Simulation summary

scission of Al(C₂H₅)Br₂* into AlBr₂* and C₂H₅* on Al-terminated ZrAl₃ (110) in the D0₂₃ (ZrAl3-type) structure by rev-vdW-DF2 (remark: the saddle is mainly another motion than the bond's breaking) => Al-C distance in the transition state (breaking bond) 2.13 Å, magnitude of the transition state's imaginary frequency (rigid slab) 86 cm-1, net Bader charge on the adsorbate in the transition state -1.18 e, zero-point correction to the forward barrier -0.02 eV